Calculated properties

PET-OMat-S (machine-learned potential) predicts that CdZn2S2Te (P3m1) has a c44 of 17.07 GPa.
DFT-PBEsol gives Ba2YBiO6 (Fm-3m) (on the lattice of Ba2YNbO6) (remark: without LO-TO splitting) a highest phonon wavenumber at q = 0 (without LO–TO splitting) of 779 cm^-1.
DFT-r2SCAN gives GeSi7 (I-42m) a G_H of 67.95 GPa, a polycrystalline Young's modulus (Hill) of 164.5 GPa, a c11 of 164.3 GPa, a c12 of 60.03 GPa and a c13 of 60.02 GPa.
DFT-r2SCAN predicts that SiO2 (Cc) has an electron band mass of 0.56 m₀. When SiO2 (amorphous) is measured, the electron mass is 0.5 m_e (film, tunnelling effective mass, thermally grown thin oxide, Fowler-Nordheim tunnelling).